First-principles data

crystal  space group  system  method  result
orthorhombic NpGa2Si  Cmcm  species: H2O O2  r2SCAN meta-GGA  energy liberated on incorporation of H2O 2.86 eV per molecule; H2O mass uptake (step 1) 0.9 %; energy liberated on incorporation of O2 9.42 eV per molecule; O2 mass uptake (step 1) 2.6 %
Sr3H2(BH4)2F2  C2/m  species: H2O  r2SCAN meta-GGA  energy liberated on incorporation of H2O 1.84 eV per molecule; H2O mass uptake (step 1) 8.1 %